Calculated properties

Task: estimate the r²SCAN+rVV10//rev-vdW-DF2 result for decomposition of adsorbed Rh(CH3)(PF3)2 to adsorbed Rh(PF3)2 and adsorbed CH3 on the Rh(111) surface (remark: this method puts whole depositions too far uphill; the slab's lower magnetic state isn't used).
Answer: reaction energy (each species adsorbed separately) -0.02 eV

Q: What does r²SCAN + T-matrix and Boltzmann transport give for a La-for-Ga substitution in monoclinic Ga2O3 (octahedral Ga site, neutral charge state, defect concentration 1 × 10²⁰ cm⁻³) (remark: this method missed its lab check; the longest shear waves are probably too slow)?
A: The mean phonon-defect scattering rate from the mass change alone (1 THz) is 0.087 ns⁻¹.

Q: What does ωB97M-V//ωB97X-D3(BJ) give for electron-impact ionization of [TaF5]2(g) with fragmentation (ion: TaF5⁺, neutral: TaF5, outgoing electrons: 2) (remark: not checked against measurements)?
A: The thermochemical threshold energy at 0 K is 14.57 eV.

Task: estimate the optB88-vdW//rev-vdW-DF2 result for SiHI3 adsorbed on Si-terminated C49-TiSi2(021) (axes a < c < b) (remark: the same calculation in rev-vdW-DF2 missed its lab check).
Answer: adsorption energy (negative if bound) -0.73 eV and formation energy (against HI(g), SiH4(g) and H2(g)) -2.79 eV

Task: estimate the scalar-relativistic r²SCAN result for an isolated neutral Ne–Cl atom pair (lowest-energy electronic solution found, interaction potential in units of the bare nucleus–nucleus Coulomb energy) (remark: not checked against measurements).
Answer: screening function (0.125 Å apart) 0.448, screening function (0.15 Å apart) 0.396, screening function (0.2 Å apart) 0.311, screening function (0.25 Å apart) 0.245, screening function (0.3 Å apart) 0.195 and screening function (0.35 Å apart) 0.160

Task: estimate the optB88-vdW//rev-vdW-DF2 result for the bond-breaking step that turns adsorbed CHNH into adsorbed HCN plus hydrogen adatom on N/Ti-terminated TiN(100) (remark: the same calculation in rev-vdW-DF2 missed its lab check).
Answer: activation barrier from the adsorbed reactant 1.61 eV

Task: estimate the r²SCAN+rVV10 result for the reaction O-[C3H9Si]* + MoO2Cl2 → O-MoOCl2(O[C3H9Si])* at a full inhibitor layer of (dimethylamino)trimethylsilane (bound by SiMe3(NMe2) + H* → SiC3H9* + C2H7N; 3.9 per nm²) on amorphous Ta2O5 with 4.7 OH per nm² (1.27 nm² cell) (remark: one patch of a glass that a learned potential made; the slab has a lower form).
Answer: reacting Si-O distance at the transition state (shorter of two) 1.96 Å, reacting Si-O distance at the transition state (longer of two) 2.03 Å and reacting Mo-O distance at the transition state 2.01 Å

Task: estimate the B2GP-PLYP-D3(BJ)//ωB97X-D3(BJ) result for the gas-phase ion-pair dissociation e⁻ + SnCl(NH2)3 → Sn(NH2)3⁺ + Cl⁻ + e⁻ (remark: not checked against measurements; a structure keeps a stray imaginary mode).
Answer: thermochemical threshold energy at 0 K 6.94 eV